Relaxed structures from a DFT study of interstitial C at the C core of the 90° Shockley partial in SiC (F-43m)

They can include metastable forms and reference structures, such as a clean host or a free molecule. Learned potentials proposed many of the starting structures, and made any amorphous part.

The defect in the dipole's cell (C289Si288, charge -2), relaxed in r2SCAN:
577
Lattice="15.0888 -15.1411 0.0158 16.9147 15.1411 -0.0209 0 0 12.3218" pbc="T T T"
Si 17.459 -12.283 0.013
C 12.055 -10.415 0.009
C 17.396 -10.396 0.009
Si 13.836 -9.78 0.01
C 8.442 -7.879 0.015
C 13.823 -7.883 0.007
Si 15.609 -7.253 0.008
C 15.644 -5.363 0.008
C 20.929 -5.377 0.007
Si 22.705 -4.776 0.023
Si 6.6 -4.695 0.011
Si 12.088 -4.716 0.003
Si 17.435 -4.731 0.007
C 22.758 -2.896 0.021
C 6.526 -2.803 0.006
C 12.19 -2.824 0.003
C 17.537 -2.844 0.007
Si 2.877 -2.195 0.011
Si 14.03 -2.198 0.006
Si 19.341 -2.216 0.002
C 2.623 -0.307 0.034
C 14.285 -0.314 0.008
Si 0.817 0.321 0.007
Si 16.087 0.322 -0.001
Si 6.053 0.363 0.018
C 16.273 2.211 0.003
C 27.272 2.156 0
C 11.068 2.346 -0.005
Si 18.08 2.842 0.002
Si 23.544 2.764 0.047
Si 29.043 2.825 -0.007
Si 12.821 2.899 0.002
C 18.152 4.735 0.003
C 23.547 4.693 0.016
C 12.866 4.764 0.004
Si 25.35 5.33 0.001
Si 14.629 5.378 0.003
Si 19.95 5.354 0.007
C 9.34 7.243 -0.004
C 14.637 7.253 0.002
C 19.966 7.255 0.001
Si 11.109 7.846 0.005
Si 16.4 7.888 -0.002
Si 21.755 7.888 0.005
C 11.092 9.695 0.017
C 16.366 9.774 -0.008
C 21.731 9.791 -0.005
Si 12.831 10.351 -0.01
Si 18.128 10.409 -0.009
C 18.037 12.298 -0.016
Si 24.538 -2.333 0.129
Si 10.908 0.501 0.141
C 25.074 -0.511 0.506
Si 8.811 0.507 1.169
C 26.598 -0.506 1.296
C 13.054 -12.937 1.547
C 14.739 -10.406 1.549
C 20.032 -10.365 1.532
Si 16.506 -9.77 1.549
C 11.129 -7.887 1.546
C 16.492 -7.884 1.547
C 21.776 -7.878 1.538
Si 12.928 -7.256 1.549
Si 18.264 -7.245 1.547
C 12.964 -5.354 1.549
C 18.295 -5.365 1.547
C 7.549 -5.297 1.547
Si 9.366 -4.662 1.509
Si 14.77 -4.73 1.549
C 20.157 -2.86 1.546
C 9.408 -2.732 1.45
Si 26.972 -2.341 1.529
Si 11.335 -2.152 1.529
Si 16.695 -2.204 1.546
C 22.169 -0.365 1.501
C 16.925 -0.318 1.533
Si 18.755 0.307 1.513
Si 30.172 0.307 1.515
C 3.263 2.23 1.534
C 13.643 2.219 1.543
C 18.959 2.199 1.535
C 8.447 2.32 1.468
Si 26.262 2.719 1.543
Si 15.424 2.849 1.545
Si 20.804 2.801 1.54
Si 4.983 2.908 1.518
Si 10.199 2.949 1.526
C 15.494 4.736 1.543
C 20.846 4.71 1.543
C 26.245 4.667 1.535
C 10.219 4.796 1.539
Si 6.697 5.409 1.509
Si 11.989 5.382 1.543
Si 17.276 5.367 1.543
C 11.99 7.24 1.55
C 17.291 7.259 1.54
C 22.667 7.253 1.546
Si 13.747 7.874 1.542
Si 19.071 7.89 1.54
C 13.716 9.748 1.54
C 19.043 9.787 1.534
Si 15.462 10.396 1.531
Si 20.821 10.431 1.534
C 15.378 12.279 1.518
Si 17.111 12.93 1.522
C 16.894 14.821 1.519
Si 14.812 -12.297 1.551
Si 11.128 -9.808 1.551
Si 23.546 -7.283 1.551
Si 7.544 -7.233 1.558
C 23.543 -5.439 1.559
Si 25.306 -4.861 1.592
Si 20.075 -4.74 1.55
C 25.297 -3.048 1.635
C 3.828 -2.812 1.555
C 14.873 -2.838 1.551
Si 21.944 -2.252 1.562
Si 5.611 -2.144 1.569
C 5.341 -0.256 1.615
C 11.75 -0.3 1.591
Si 3.484 0.345 1.565
Si 13.495 0.328 1.562
C 24.382 2.124 1.611
Si 22.656 5.323 1.565
Si 23.974 0.233 1.756
C 9.088 -0.276 2.895
Si 8.599 -2.104 3.023
C 29.284 -0.338 3.013
Si 27.372 0.245 2.984
Si 7.578 2.952 3.016
C 7.58 4.804 3.043
C 15.718 -12.926 3.089
Si 17.465 -12.285 3.093
C 12.048 -10.428 3.088
C 17.397 -10.401 3.088
Si 13.83 -9.787 3.088
Si 19.152 -9.754 3.082
C 8.442 -7.885 3.095
C 13.821 -7.89 3.087
C 19.135 -7.883 3.085
Si 15.606 -7.258 3.087
Si 20.901 -7.258 3.082
Si 10.235 -7.234 3.084
C 15.642 -5.369 3.086
C 20.912 -5.401 3.088
C 10.255 -5.303 3.071
Si 22.681 -4.802 3.096
Si 12.078 -4.706 3.088
Si 17.43 -4.735 3.088
Si 6.652 -4.639 3.093
C 22.709 -2.965 3.097
C 27.856 -2.903 3.088
C 12.159 -2.807 3.098
C 17.528 -2.849 3.085
C 6.646 -2.669 3.092
Si 2.869 -2.198 3.088
Si 14.02 -2.193 3.094
Si 19.327 -2.225 3.088
C 2.629 -0.306 3.087
C 14.286 -0.31 3.115
C 19.53 -0.335 3.069
Si 0.826 0.322 3.071
Si 10.861 0.347 3.093
Si 16.096 0.321 3.09
Si 21.338 0.267 3.058
C 11.012 2.237 3.061
C 16.281 2.21 3.082
C 21.666 2.159 3.102
C 27.235 2.154 3.059
C 5.823 2.353 3.069
Si 18.087 2.837 3.079
Si 29.022 2.807 3.06
Si 12.788 2.855 3.078
C 12.846 4.734 3.083
C 18.158 4.734 3.08
C 23.549 4.676 3.121
Si 25.352 5.32 3.086
Si 9.342 5.405 3.074
Si 14.618 5.363 3.082
Si 19.959 5.354 3.083
C 14.629 7.244 3.081
C 9.338 7.255 3.081
C 19.977 7.264 3.079
Si 11.108 7.851 3.096
Si 16.396 7.883 3.079
Si 21.771 7.902 3.083
C 11.092 9.695 3.115
C 16.362 9.77 3.073
C 21.763 9.829 3.074
Si 12.823 10.363 3.085
Si 18.124 10.406 3.071
C 18.03 12.295 3.062
Si 14.466 12.918 3.05
Si 24.455 -2.337 3.174
Si 6.016 0.504 3.216
Si 23.547 2.736 3.17
C 24.337 -0.527 3.336
Si 8.106 0.513 4.252
C 13.038 -12.942 4.622
Si 14.805 -12.305 4.628
C 14.734 -10.413 4.629
C 20.031 -10.361 4.631
Si 11.146 -9.787 4.63
Si 16.501 -9.776 4.628
C 11.139 -7.875 4.623
C 16.485 -7.892 4.628
C 21.779 -7.876 4.621
Si 12.933 -7.251 4.626
Si 18.256 -7.256 4.625
Si 23.548 -7.268 4.635
Si 7.542 -7.237 4.635
C 12.968 -5.355 4.623
C 18.277 -5.385 4.627
C 23.546 -5.418 4.644
C 7.548 -5.302 4.632
Si 20.052 -4.769 4.63
Si 9.363 -4.665 4.623
Si 14.772 -4.732 4.626
C 20.112 -2.913 4.63
C 3.81 -2.832 4.622
C 14.876 -2.845 4.627
C 9.4 -2.735 4.62
Si 21.894 -2.322 4.643
Si 26.975 -2.267 4.634
Si 16.691 -2.208 4.625
Si 5.576 -2.145 4.628
C 23.494 -0.645 4.605
C 22.026 -0.478 4.597
C 26.816 -0.388 4.612
C 16.919 -0.323 4.626
Si 3.422 0.336 4.646
Si 18.724 0.312 4.617
Si 30.155 0.303 4.572
C 3.256 2.23 4.623
C 13.633 2.22 4.623
C 18.943 2.203 4.623
C 8.437 2.323 4.551
Si 15.422 2.845 4.62
Si 20.777 2.808 4.63
Si 26.332 2.794 4.633
Si 4.979 2.913 4.621
Si 10.193 2.905 4.599
C 15.492 4.733 4.621
C 20.838 4.718 4.627
C 26.283 4.71 4.621
C 10.215 4.769 4.609
Si 22.65 5.332 4.643
Si 6.7 5.408 4.594
Si 11.984 5.374 4.625
Si 17.275 5.363 4.62
C 11.987 7.236 4.634
C 17.29 7.255 4.617
C 22.664 7.257 4.626
Si 13.747 7.87 4.622
Si 19.07 7.885 4.618
C 13.718 9.741 4.62
C 19.038 9.78 4.611
Si 15.461 10.398 4.611
Si 20.815 10.42 4.612
C 15.376 12.285 4.598
Si 17.112 12.932 4.6
C 16.9 14.824 4.584
Si 25.305 -4.803 4.674
C 25.301 -2.971 4.698
Si 11.292 -2.155 4.653
C 5.166 -0.282 4.682
C 11.568 -0.27 4.697
Si 13.43 0.338 4.65
C 24.561 2.139 4.723
Si 25.015 0.235 5.007
C 7.826 -0.283 5.962
Si 8.319 -2.138 6.094
C 29.405 -0.34 6.143
Si 21.35 0.265 6.137
Si 27.609 0.259 6.116
C 5.875 2.258 6.145
Si 7.588 2.939 6.103
C 7.579 4.793 6.128
Si 9.344 5.394 6.147
C 18.037 12.298 6.144
Si 14.478 12.908 6.145
C 15.711 -12.928 6.171
Si 17.458 -12.285 6.173
C 12.056 -10.415 6.172
C 17.395 -10.399 6.169
Si 13.835 -9.78 6.171
Si 19.147 -9.741 6.164
C 8.441 -7.883 6.176
C 13.821 -7.885 6.168
C 19.135 -7.873 6.166
Si 15.605 -7.256 6.168
Si 20.905 -7.251 6.162
Si 10.238 -7.244 6.164
C 15.637 -5.368 6.169
C 20.922 -5.389 6.168
C 10.269 -5.329 6.151
Si 22.697 -4.777 6.188
Si 6.6 -4.696 6.171
Si 12.087 -4.718 6.163
Si 17.426 -4.736 6.166
C 17.518 -2.851 6.169
C 22.728 -2.925 6.2
C 27.859 -2.919 6.167
C 6.525 -2.803 6.166
C 12.188 -2.826 6.163
Si 2.877 -2.195 6.171
Si 14.028 -2.2 6.166
Si 19.316 -2.226 6.165
Si 24.461 -2.17 6.192
C 2.624 -0.308 6.193
C 14.281 -0.317 6.168
C 19.527 -0.337 6.162
Si 0.817 0.32 6.165
Si 16.08 0.319 6.16
Si 6.052 0.363 6.178
C 16.272 2.209 6.163
C 21.663 2.16 6.162
C 27.274 2.159 6.171
C 11.069 2.346 6.155
Si 23.535 2.733 6.213
Si 18.078 2.84 6.161
Si 29.042 2.826 6.156
Si 12.823 2.898 6.162
C 18.152 4.733 6.163
C 23.545 4.677 6.183
C 12.867 4.763 6.165
Si 25.348 5.323 6.161
Si 14.63 5.378 6.162
Si 19.95 5.353 6.165
C 9.34 7.246 6.155
C 14.638 7.254 6.162
C 19.966 7.254 6.161
Si 11.103 7.863 6.175
Si 16.401 7.888 6.157
Si 21.756 7.885 6.164
C 11.084 9.719 6.196
C 16.367 9.774 6.152
C 21.732 9.79 6.155
Si 12.827 10.361 6.16
Si 18.128 10.409 6.151
Si 10.91 0.501 6.301
C 25.201 -0.435 6.862
Si 8.812 0.507 7.328
C 26.666 -0.482 7.541
C 9.407 -2.733 7.611
C 8.447 2.321 7.628
C 13.061 -12.934 7.71
Si 14.817 -12.295 7.712
C 14.741 -10.405 7.71
C 20.032 -10.366 7.693
Si 11.128 -9.807 7.712
Si 16.507 -9.77 7.709
C 11.128 -7.887 7.708
C 16.49 -7.885 7.708
C 21.777 -7.881 7.699
Si 12.927 -7.256 7.709
Si 23.549 -7.284 7.709
Si 7.543 -7.233 7.717
Si 18.261 -7.249 7.706
C 12.961 -5.354 7.71
C 18.288 -5.37 7.707
C 23.542 -5.444 7.718
C 7.549 -5.297 7.707
Si 9.365 -4.663 7.669
Si 14.767 -4.732 7.71
Si 20.067 -4.75 7.705
C 20.137 -2.87 7.708
C 3.828 -2.812 7.715
C 14.867 -2.84 7.715
Si 21.919 -2.281 7.712
Si 26.955 -2.33 7.707
Si 11.334 -2.153 7.69
Si 16.684 -2.206 7.708
Si 5.612 -2.144 7.729
C 22.16 -0.383 7.662
C 16.894 -0.318 7.71
Si 3.485 0.344 7.725
Si 13.493 0.326 7.724
Si 18.705 0.311 7.695
Si 30.2 0.31 7.68
C 3.263 2.229 7.695
C 13.643 2.217 7.703
C 18.944 2.203 7.703
Si 26.267 2.72 7.71
Si 15.423 2.848 7.705
Si 20.787 2.813 7.706
Si 4.983 2.907 7.678
Si 10.199 2.95 7.686
C 15.495 4.735 7.702
C 20.84 4.718 7.708
C 26.243 4.667 7.699
C 10.219 4.797 7.698
Si 22.653 5.324 7.722
Si 6.698 5.407 7.669
Si 11.99 5.384 7.703
Si 17.275 5.368 7.702
C 11.99 7.243 7.71
C 17.291 7.259 7.699
C 22.666 7.254 7.707
Si 13.749 7.874 7.702
Si 19.071 7.891 7.699
C 13.719 9.745 7.701
C 19.043 9.788 7.694
Si 15.465 10.394 7.693
Si 20.822 10.431 7.694
C 15.383 12.277 7.683
Si 17.116 12.929 7.684
C 16.911 14.821 7.685
Si 25.283 -4.796 7.757
C 25.236 -2.955 7.804
C 5.341 -0.256 7.775
C 11.749 -0.301 7.752
C 24.373 2.124 7.811
Si 23.933 0.238 8.018
C 9.088 -0.276 9.055
Si 27.449 0.261 9.124
C 12.054 -10.42 9.249
C 17.397 -10.401 9.249
Si 13.834 -9.782 9.249
Si 19.151 -9.756 9.243
C 13.823 -7.887 9.248
C 19.132 -7.886 9.245
Si 15.608 -7.255 9.247
Si 20.897 -7.268 9.241
Si 10.234 -7.233 9.244
C 15.643 -5.367 9.248
C 20.902 -5.414 9.247
C 10.254 -5.303 9.233
Si 22.672 -4.838 9.248
Si 12.078 -4.705 9.25
Si 17.431 -4.733 9.247
C 27.858 -2.913 9.249
C 17.528 -2.848 9.248
Si 2.872 -2.198 9.249
Si 19.323 -2.22 9.244
Si 8.599 -2.104 9.183
C 19.535 -0.332 9.231
C 29.317 -0.336 9.181
Si 0.835 0.323 9.235
Si 21.343 0.266 9.195
C 11.012 2.237 9.222
C 16.275 2.212 9.246
C 27.254 2.166 9.224
C 5.823 2.353 9.23
Si 18.079 2.844 9.244
Si 29.035 2.819 9.221
Si 12.788 2.854 9.238
Si 7.578 2.951 9.177
C 12.846 4.732 9.241
C 18.154 4.739 9.243
C 7.58 4.803 9.204
Si 25.35 5.325 9.245
Si 9.343 5.404 9.234
Si 14.619 5.361 9.242
Si 19.953 5.362 9.245
C 14.632 7.241 9.241
C 9.339 7.253 9.241
C 19.975 7.269 9.24
Si 11.106 7.857 9.25
Si 16.397 7.882 9.239
Si 21.77 7.906 9.243
C 16.365 9.768 9.233
C 21.763 9.832 9.234
Si 12.827 10.358 9.244
Si 18.126 10.406 9.232
C 18.034 12.295 9.224
Si 14.47 12.914 9.211
C 15.721 -12.926 9.252
Si 17.467 -12.284 9.255
C 8.44 -7.882 9.256
Si 6.652 -4.638 9.253
C 22.672 -3.016 9.252
C 12.158 -2.807 9.26
C 6.647 -2.668 9.253
Si 14.017 -2.193 9.258
C 2.635 -0.306 9.251
C 14.277 -0.309 9.282
Si 10.86 0.347 9.254
Si 16.082 0.323 9.261
C 21.651 2.161 9.264
Si 23.529 2.76 9.338
C 23.542 4.689 9.287
C 11.089 9.707 9.264
Si 24.362 -2.342 9.378
Si 6.015 0.503 9.378
C 23.844 -0.509 9.872
Si 8.106 0.512 10.413
C 22.307 -0.496 10.581
C 26.767 -0.381 10.689
Si 30.169 0.307 10.736
C 8.437 2.322 10.712
C 16.905 14.824 10.749
C 13.045 -12.938 10.784
Si 14.81 -12.301 10.79
C 14.737 -10.409 10.79
C 20.031 -10.361 10.793
Si 11.149 -9.783 10.79
Si 16.505 -9.772 10.789
C 11.14 -7.872 10.784
C 16.489 -7.886 10.789
C 21.778 -7.877 10.783
Si 18.261 -7.25 10.785
Si 23.549 -7.277 10.797
Si 7.542 -7.233 10.796
Si 12.934 -7.249 10.787
C 12.97 -5.352 10.785
C 18.287 -5.373 10.788
C 23.546 -5.426 10.803
C 7.548 -5.299 10.793
Si 20.064 -4.76 10.786
Si 25.306 -4.823 10.821
Si 9.363 -4.664 10.784
Si 14.775 -4.73 10.788
C 20.135 -2.887 10.787
C 3.811 -2.831 10.784
C 14.88 -2.842 10.79
C 9.399 -2.735 10.781
Si 21.915 -2.324 10.775
Si 26.967 -2.276 10.771
Si 11.291 -2.155 10.815
Si 16.696 -2.204 10.789
Si 5.577 -2.144 10.79
C 5.167 -0.282 10.845
C 16.927 -0.318 10.79
Si 3.424 0.336 10.81
Si 13.426 0.339 10.815
Si 18.736 0.317 10.775
C 3.257 2.23 10.785
C 13.631 2.221 10.785
C 18.941 2.209 10.784
Si 15.419 2.847 10.784
Si 20.771 2.819 10.786
Si 26.342 2.804 10.791
Si 4.979 2.913 10.782
Si 10.193 2.904 10.76
C 15.491 4.735 10.784
C 20.836 4.725 10.788
C 26.281 4.713 10.78
C 10.215 4.767 10.77
Si 22.645 5.346 10.804
Si 6.7 5.406 10.755
Si 11.984 5.37 10.781
Si 17.273 5.365 10.783
C 11.989 7.231 10.785
C 17.29 7.256 10.78
C 22.661 7.265 10.788
Si 13.749 7.865 10.781
Si 19.07 7.887 10.78
C 13.723 9.735 10.777
C 19.039 9.781 10.773
Si 15.465 10.394 10.771
Si 20.816 10.421 10.774
C 15.381 12.283 10.757
Si 17.116 12.931 10.761
C 25.283 -2.975 10.858
C 11.564 -0.269 10.86
C 24.561 2.145 10.883
Si 25.012 0.249 11.068
C 7.826 -0.283 12.123
Si 21.505 0.264 12.224
Si 27.571 0.255 12.236
C 15.713 -12.926 12.333
Si 19.149 -9.738 12.325
C 19.138 -7.867 12.326
Si 10.24 -7.242 12.326
Si 20.908 -7.246 12.324
C 10.27 -5.328 12.312
C 27.86 -2.924 12.307
Si 8.319 -2.137 12.256
C 19.62 -0.333 12.274
C 29.373 -0.341 12.286
C 21.685 2.165 12.297
C 5.875 2.258 12.307
Si 7.588 2.938 12.265
C 7.578 4.792 12.29
Si 9.344 5.391 12.309
Si 14.477 12.905 12.295
